Computed values

Calculations on Nb$_{4}$V$_{2}$C$_{3}$P$_{3}$ (No. 15) with DFT-r2SCAN yield a principal EFG component V$_{zz}$ at the V site of 1.01 ×10²¹ V/m², an asymmetry parameter of the electric field gradient at V of 0.83, a V NQCC (absolute value) of 1.26 MHz and a frequency of the uppermost V NQR line of 0.251 MHz.

Calculations on Ta2VS6 (C2/m) with r²SCAN+rVV10 yield an electronic density of states N(E$_{F}$) with SO coupling of 0.28 per eV per atom and an E$_{coh}$ with spin-orbit coupling of 5.52 eV/atom.

Calculations on TlHg2TcCl8 (P-1) with r²SCAN+rVV10 yield an energy above the convex hull of 68 meV per atom, a cohesive energy (E$_{coh}$) of 2.69 eV/atom, a density of 5.30 g/cm3 and an E$_{form}$ (SOC) of -0.925 eV/atom.

Calculations on CaVP$_{2}$O$_{7}$ (No. 2) with r²SCAN+U yield a shortest P–O distance of 1.50 Å, a shortest V–O distance of 2.15 Å and a shortest Ca–O distance of 2.31 Å.

With DFT-r2SCAN, we obtain for AlCrSe$_{3}$ (No. 62) an electron effective mass m$_{n}$* (density of states) of 1.1 m0, an effective DOS N$_{c}$ (T = 300 K) of 2.9e+19 per cm³, an energy separation to the next conduction band of the same spin of 0.00 eV, an E$_{CBM}$(opposite spin) − E$_{CBM}$ of 0.73 eV, an effective mass (holes) of 4.9 m0 and a DOS effective mass m*$_{DOS}$ (holes) of 5.1 m0.

With r²SCAN+rVV10, we obtain for C$_{10}$H$_{8}$N$_{2}$O$_{4}$S (No. 2) an average Bader volume of C of 9.9 Å^3, an average Bader volume of H of 4.8 Å^3, an average Bader volume of O of 17.1 Å^3, an average Bader volume of N of 17.5 Å^3 and an average Bader volume of S of 3.7 Å^3.

With r²SCAN + spin-orbit coupling, we obtain for Li$_{3}$Sc$_{2}$AlS$_{6}$ (No. 12) a r2SCAN+SOC band gap of 1.99 eV.

With DFT-r2SCAN, we obtain for LaPd$_{6}$Te$_{2}$ (No. 107) a La 5d contribution to N(E$_{F}$) in states per eV per La atom of 0.28, a La 4f contribution to N(E$_{F}$) in states per eV per La atom of 0.026, a Pd 4d contribution to N(E$_{F}$) in states per eV per Pd atom of 0.23, a Te 5s contribution to N(E$_{F}$) in states per eV per Te atom of 0.020 and a Te 5p contribution to N(E$_{F}$) in states per eV per Te atom of 0.62.

Calculations on BaRh$_{12}$Si$_{6}$ (No. 166) with DFT-r2SCAN yield a mean imaginary dielectric constant ε₂ due to interband transitions at wavelengths of 800 to 2500 nm of 37.

Calculations on LaRhTeO6 (P-31c) with DFT-r2SCAN yield an electron effective mass m$_{n}$* (density of states) of 9.8 m0, an effective DOS N$_{c}$ (T = 300 K) of 7.7e+20 per cm³, a gap to the next-higher conduction band of 0.00 eV, an effective mass (holes) of 7.6 m0, a DOS effective mass m*$_{DOS}$ (holes) of 21 m0 and a N$_{v}$ at room temperature of 2.4e+21 per cm³.

Calculations on alpha-TiP (Ti(HPO$_{4}$)$_{2}$·H$_{2}$O) with r²SCAN+rVV10 yield a 11 component of the elastic stiffness tensor in Voigt notation of 108 GPa, a 12 component of the elastic stiffness tensor in Voigt notation of -10.4 GPa, a 13 component of the elastic stiffness tensor in Voigt notation of 17.4 GPa, a 22 component of the elastic stiffness tensor in Voigt notation of 100 GPa, a 23 component of the elastic stiffness tensor in Voigt notation of 18.6 GPa and a 33 component of the elastic stiffness tensor in Voigt notation of 42.4 GPa.

With r²SCAN+rVV10, we obtain for Sr3CaI8 (R-3m) a principal EFG component V$_{zz}$ at the Sr site of 1.44 ×10²¹ V/m², an asymmetry parameter of the electric field gradient at Sr of 0.12, a Sr NQCC (absolute value) of 10.6 MHz, a frequency of the uppermost Sr NQR line of 1.77 MHz, a principal EFG component V$_{zz}$ at the Ca site of 0.26 ×10²¹ V/m² and an asymmetry parameter of the electric field gradient at Ca of 0.00.

With r²SCAN+rVV10, we obtain for AgCdScBr$_{6}$ (No. 163) a mean atomic volume of 28.0 A^3/atom.

With r²SCAN + spin-orbit coupling, we obtain for TaTe$_{4}$I (No. 2) a VB spin splitting of 0.00 meV, a valence-band spin-splitting coefficient α of 0.00 eV Å, a CB spin splitting of 0.00 meV and a conduction-band spin-splitting coefficient α of 0.00 eV Å.

Calculations on Sr3P2 (P-3m1) with r²SCAN+rVV10 yield a ΔE(VB1–VB2) of 0.90 eV.

With DFT-r2SCAN, we obtain for K$_{4}$Sn$_{9}$ (No. 14) an energy above the convex hull of 0.0 meV per atom, a cohesive energy (E$_{coh}$) of 2.77 eV/atom, a density of 4.04 g/cm3 and an E$_{form}$ (SOC) of -0.256 eV/atom.